With r²SCAN+rVV10, we obtain for HfZr3O in Pm-3m a formation energy of -1.2 eV atom⁻¹.

Calculations on In2V2O7 in P-1, No. 2 with r²SCAN+U yield a formation energy of -2.2 eV atom⁻¹.

Calculations on Sc2Hf3N4 in R-3m, No. 166 with DFT (r2SCAN) yield a formation energy of -1.8 eV atom⁻¹.

With DFT (r2SCAN), we obtain for LaPO in P21/m, No. 11 a formation energy of -2.5 eV atom⁻¹.

With DFT (r2SCAN), we obtain for BaCu3Ga2 in Cmcm, No. 63 a formation energy of -0.2 eV atom⁻¹.

Calculations on CaPb in P4/mmm, No. 123 (without spin polarization) with r²SCAN+rVV10 yield a formation energy of -0.7 eV atom⁻¹. Experiment gives CaPb (P4/mmm) a formation enthalpy of -0.62011 eV/atom (298 K).

With DFT (r2SCAN), we obtain for Sr5Bi3O in I4/mcm, No. 140 a formation energy of -1.5 eV atom⁻¹.

Calculations on monticellite (calcium magnesium orthosilicate) with DFT (r2SCAN) yield a formation energy of -3.2 eV atom⁻¹. Experimentally, CaMgSiO4 (Pnma) has a formation enthalpy of -528.7 kcal/mol (monticellite, single crystal, 298 K).

Calculations on Y4Ti3SnO14 in R-3m with DFT (r2SCAN) yield a formation energy of -3.4 eV atom⁻¹.

With DFT (r2SCAN), we obtain for MnSn4 in I4/mmm, No. 139 a formation energy of 0.0 eV atom⁻¹.

Calculations on Y2NiInGe5 in Amm2, No. 38 with DFT (r2SCAN) yield a formation energy of -0.5 eV atom⁻¹.

Calculations on VCu3Si8P12 in P1, No. 1 with DFT (r2SCAN) yield a formation energy of -0.2 eV atom⁻¹.

Calculations on Fe3Co4Ge2 in P-3m1, No. 164 with DFT (r2SCAN) yield a formation energy of -0.2 eV atom⁻¹.

With hybrid DFT (HSE06), we obtain for Ag10Si3S11 in P-1, No. 2 a formation energy of -0.4 eV atom⁻¹.

Calculations on BaScNi4P4 in P4/mmm with DFT (r2SCAN) yield a formation energy of -0.9 eV atom⁻¹.

With DFT (r2SCAN), we obtain for Mg3Ag6Zn in P21/m a formation energy of -0.1 eV atom⁻¹.